First-principles data

hafnium zirconium titanium nitride (Hf2ZrTiN4) [P2/m, No. 10], niobium dopant on a titanium site (Nb(Ti)), site fraction 1/4 by PBE => lattice parameter along the a axis 5.511 angstrom, cell parameter along the b axis 3.185 angstrom, length of lattice vector c 5.520 angstrom, ⟨d_NN⟩ (dopant site, 6-fold coordination) 2.295 angstrom, relative change in mean atomic volume 0.496 %
niobium molybdenum silicide (Nb2MoSi6) [C222, No. 21] by r2SCAN => lattice parameter along the a axis 4.716 angstrom, cell parameter along the b axis 8.255 angstrom, length of lattice vector c 6.532 angstrom, ρ 5.881 g cm⁻³, average nearest-neighbor distance 2.551 angstrom, min. internuclear distance 2.535 angstrom
Nb4CN (010) [P2_1/m, No. 11], film thickness 7.8 Å by PBEsol => workfunction 3.51 eV
Ti5Si3C [P63/mcm], V substituting for Ti (8-fold site), 1 in 20 by PBEsol => average DOS within approximately ±0.4 eV of the Fermi level 0.531 states/eV per atom
Ge2Sb4SeSTe6, sheet by PBEsol => average nearest-neighbor distance 2.865 angstrom, vertical distance between the top and bottom atoms 10.56 angstrom, lattice parameter along the a axis 4.129 angstrom, cell parameter along the b axis 7.144 angstrom, avg. distance from Se to its 6 NNs 2.919 angstrom, avg. distance from S to its 6 NNs 2.887 angstrom
Zr4CP4 [I4/mmm], (100) surface, 6.9 Å film by PET-MAD-S 1.6 (machine-learned potential) => E_surf 0.92 J m-2
In2GaAlAs4 [I-4], Si substituting for Al, 1 in 4 by PBEsol (remark: doubtful) => ΔE_sub 1.43 eV
Sc2In [P63/mmc], (11-20) surface, 10.0 Å film by MACE-MPA-0 (machine-learned potential) => E_surf 1.07 J m-2